PBEsol predicts that the vanadium gallium carbide V₄GaC₃ (P6₃/mmc) has a shear modulus of 177 GPa and a Young's modulus of 427 GPa. r2SCAN+rVV10 gives the (021) face of potassium sodium aluminum telluride KNa₃Al₄Te₆ (C2/m) a surface energy of 0.44 J/m2. r2SCAN gives the (121) face of ScAlO₃ perovskite (remark: with the H2O split) an adsorption energy of H2O on a metal or metalloid ion of -2.35 eV and an adsorption energy of H2O on a metal or metalloid ion less that of NH3 of -0.99 eV. PBEsol predicts that Ti5TaC5 (C2/m) has a volume of 11.0 Å³/atom. r2SCAN gives the (101) surface of ThSbSe (P4/nmm) a work function of 4.00 eV. r2SCAN gives the (10-10) surface of Y2Ge (P-62m) (remark: on (10−10), with the saddle 2.57 eV below the gas) a barrier to splitting gaseous N2 in r2SCAN of 0.00 eV. r2SCAN+rVV10 gives the Mg-Cu-Al compound MgCuAl₃ (Pnma) an energy of formation of -0.10 eV/atom. r2SCAN predicts that BaMg2(PO4)2 (P-3) has a shear modulus of 25 GPa and a Young's modulus of 68 GPa. the study of doping limits (r2SCAN+rVV10, against HSE06's band edges) predicts that Mg₂SnSiAs₄ (I-4) has a n-type doping limit below the conduction-band bottom of 0.28 eV and a p-type doping limit above the valence-band top of 0.46 eV. r2SCAN gives the Sc-Ru-Al compound ScRuAl (Cmcm) an energy of formation of -0.64 eV/atom. r2SCAN predicts that V3AsN (Cmcm) has a volume of 12.1 Å³/atom. r2SCANh predicts that Bi₃Ge₆MoO₁₈ (P3) has a volume of 14.5 Å³/atom. r2SCAN gives BaSrTi2O6 (P4/mmm) a density of 5.61 g/cm³, an energy above competing phases of 5 meV/atom and a cohesive energy of 6.45 eV/atom. r2SCAN predicts that the Ti-Ni-Al compound Ti₂NiAl (I4/mmm) has a volume of 14.6 Å³/atom. PBEsol predicts that ZrTa3N6 (P21/m) has an energy of formation of -1.31 eV/atom. an optimally tuned hybrid (PBE-based) predicts that WSe2 (P63/mmc) has a tuned share of exact exchange at short range of 5.9 % and a spread of the Wannier function that it's tuned on of 4.30 Å². HSE06, as a correction to r2SCAN+rVV10 predicts that the (001) face of scheelite SrWO₄ (I4₁/a) has an ionisation energy by HSE06 of 8.34 eV and an electron affinity by HSE06 of 2.30 eV. r2SCAN predicts that the barium gallium aluminum sulfide BaGaAlS₄ (P4/nbm) has a volume of 26.0 Å³/atom. r2SCAN gives the (010) face of La-Cu-Sn compound La₃Cu₄Sn₄ (Immm) a work function of 4.05 eV. r2SCAN gives FeBe₃Cd₄Sn₈P₁₆ (I-4) a density of 4.49 g/cm³, an energy above competing phases of 62 meV/atom and a cohesive energy of 3.32 eV/atom. r2SCAN predicts that Ta₃₆Al₁₂BC₁₁ (P2/m) (without spin polarization) has an energy of formation of -0.51 eV/atom. r2SCAN+rVV10 gives the (10-12) surface of Mn2GaC MAX phase (P63/mmc) a surface energy of 1.92 J/m2. r2SCAN predicts that the Fe-Pd compound FePd₈ (I4/mmm) has a largest atomic moment of 3.60 μB, a magnetisation of 0.56 T, a size of the spin polarisation at Fermi level of 64 % and a lead of parallel spins over the best other order of 108 meV per magnetic atom. As measured, Pd (Fm-3m) has a mean surface energy of 2.1 J/m² (fcc). r2SCAN predicts that fcc Pd has a mean surface energy of the equilibrium shape of 1.645 J/m², a share of the equilibrium shape on its main form of face of 50 %, a flatness of the equilibrium shape of 1, an elongation of the equilibrium shape of 1, a sphericity of the equilibrium shape of 0.95 and a formation energy of a 5 nm particle of 0.195 eV per atom.